tetragonal Ca$_2$ScPt$_7$P$_3$ in I$\bar{4}$m2, neutral scandium self-interstitial (Sc$_\text{i}$), 26-atom cell, μ$_i$ = μ$_i$(pure element) by r²SCAN -> formation energy -0.14 eV
InGa2Al3P6 in P-4m2, neutral Ga interstitial, 24-atom cell, from the pure elements by GGA-PBEsol (remark: doubtful: the cell isn't fully relaxed) -> formation energy 2.77 eV
Au2Ag7InSn2 in P3m1, neutral Au vacancy (next to 6 Ag and 6 Au), 48-atom cell, from the pure elements by HSE (remark: doubtful: it includes the strain energy of another functional's geometry) -> formation energy 0.71 eV
triclinic Sn$_5$Ge$_3$Si$_4$ in P1, neutral germanium vacancy (V$_\text{Ge}$) (next to 2 Si and 2 Sn), 24-atom cell, μ$_i$ = μ$_i$(pure element) by LDA (remark: doubtful) -> formation energy 1.24 eV
triclinic HfTa$_4$Nb$_2$C$_7$ in P$\bar{1}$, neutral niobium vacancy (V$_\text{Nb}$), 28-atom cell, μ$_i$ = μ$_i$(pure element) by r2SCAN+SOC -> formation energy 4.37 eV
hexagonal MgRh$_6$SiAs$_3$ in P$\bar{6}$m2, neutral arsenic vacancy (V$_\text{As}$), 33-atom cell, μ$_i$ = μ$_i$(pure element) by HSE (remark: doubtful: it includes the strain energy of another functional's geometry) -> formation energy 2.79 eV
tetragonal Ba$_2$CuZn$_3$Sn$_4$ in P$\bar{4}$m2, neutral interstitial helium atom (He$_\text{i}$), 30-atom cell, μ$_i$ = μ$_i$(pure element) by GAM (remark: doubtful: it includes the strain energy of another functional's geometry) -> formation energy 1.33 eV
La2PbI2 in P-3m1, neutral Pb-on-La antisite, 35-atom cell, from the pure elements by rVV10 -> formation energy 2.04 eV
orthorhombic V$_3$Pt$_4$Ni in Pmmm, neutral platinum vacancy (Vac$_\text{Pt}$) (next to 4 Ni, 4 Pt and 4 V), 32-atom cell, μ$_i$ = μ$_i$(pure element) by HSE (remark: doubtful: it includes the strain energy of another functional's geometry) -> formation energy 2.89 eV
Sn2Ge3C in Cm, neutral C vacancy, 30-atom cell, from the pure elements by GGA-PBEsol -> formation energy -1.95 eV
orthorhombic TaNb$_2$ in Cmmm, neutral tantalum on the niobium site (Ta$_\text{Nb}$) (next to 8 Nb), supercell of 24 atoms, under tantalum-rich conditions by HSE (remark: doubtful: it includes the strain energy of another functional's geometry) -> formation energy 0.01 eV
monoclinic AuAg$_6$In$_2$ in C2/m, neutral silver on the indium site (Ag$_\text{In}$), 36-atom cell, μ$_i$ = μ$_i$(pure element) by HSE (remark: doubtful: it includes the strain energy of another functional's geometry) -> formation energy 0.29 eV
tetragonal Ni$_6$In$_2$N in P4/mmm, neutral nickel vacancy (V$_\text{Ni}$) (12-fold site), 36-atom cell, μ$_i$ = μ$_i$(pure element) by GGA-PBEsol -> formation energy 0.77 eV
TiNb3C2N2 in I4/mmm, neutral C-on-N antisite, 32-atom cell, from the pure elements by PET-OMat-S (machine-learned potential) -> formation energy 0.94 eV
orthorhombic Ga$_6$NP$_5$ in C222, neutral gallium vacancy (V$_\text{Ga}$) (next to 1 N), 24-atom cell, μ$_i$ = μ$_i$(pure element) by r2SCAN+D4 -> formation energy 4.38 eV
Pd4NiCuSn2 in Pmmm, neutral Sn-on-Pd antisite (site 1 of 3), 32-atom cell, from the pure elements by PET-OMAD-S (machine-learned potential) -> formation energy 1.24 eV